Computed values

Q: What does r2SCAN meta-GGA give for Nd5Ge3C in P-31m?
A: The ρ is 6.75 g/cc and the density of states at the Fermi energy is 0.592 per eV per atom.

Q: What does r2SCAN meta-GGA give for a neutral Al vacancy defect in Ca2Al2O5 (dicalcium aluminate) in Ima2?
A: The total magnetic moment change ΔM upon vacancy formation is 1 μB.

Task: estimate the r2SCAN+rVV10 result for Li2C2 in Immm.
Answer: net spin moment 0.00 μB/atom

Task: estimate the r2SCAN+rVV10 result for rock salt lanthanum antimonide in Fm-3m (nonmagnetic calculation).
Answer: ρ 6.21 g/cc, cohesion energy 5.03 eV per atom and density of states at the Fermi energy 0.072 per eV per atom
As measured, LaSb (Fm-3m) has a cohesive energy of 913 kJ/mol (heats of formation).

Q: What does r2SCAN meta-GGA give for Y3Pd2Au3 in P-62m?
A: The net spin moment is 0.00 μB/atom.

Task: estimate the r2SCAN meta-GGA result for a (0001)-oriented surface of Ta2BS in P6_3/mmc (slab: large).
Answer: N adsorption energy (r2SCAN) -1.73 eV

Q: What does r2SCAN+rVV10 give for MgHgCd2S4 in Pmn21?
A: The compression modulus is 62 GPa.

Q: What does r2SCAN meta-GGA give for the (110) surface of monoclinic AlNbO4 in C2/m?
A: The surface formation energy is 0.98 J/m2.

Task: estimate the DFT (PBEsol) result for V5CAs3 in P6_3/mcm.
Answer: heat of formation -0.53 eV per atom

Q: What does r2SCAN meta-GGA give for a (001)-oriented surface of Zr2Rh in I4/mmm (slab: large)?
A: The H adsorption energy (r2SCAN) is -1.292 eV.

Task: estimate the r2SCAN meta-GGA result for the (10-10) surface of Nb2GaC MAX phase in P63/mmc (slab: large).
Answer: F adsorption energy (r2SCAN) -1.875 eV

Task: estimate the the study of doping limits (r2SCAN, against HSE06's band edges) result for MgCd2O3 in Cmc2_1.
Answer: EC − EF at the n-type doping limit -1.91 eV and p-type Fermi-level pinning energy above the valence-band maximum 0.50 eV

Task: estimate the r2SCAN+rVV10 result for BaSrTa2O7 in Cmcm.
Answer: shear elastic modulus 75 GPa and Young's modulus of elasticity 191 GPa

Q: What does r2SCAN meta-GGA give for full-Heusler Rh2FeSn in Fm-3m?
A: The volume per atom is 15.0 Å³ per atom.

Q: What does r2SCAN meta-GGA give for MgHfO3 (magnesium hafnate) in R-3?
A: The ρ is 7.30 g/cc, the energy above the convex hull of competing phases is 60 meV per atom and the cohesion energy is 6.76 eV per atom.

Task: estimate the r2SCAN+rVV10 result for a (012)-oriented surface of Pb4(CO3)I6·H2O in P2_1/m.
Answer: ionization potential (semilocal DFT) 5.67 eV and CBM depth below vacuum (semi-local functional) 3.24 eV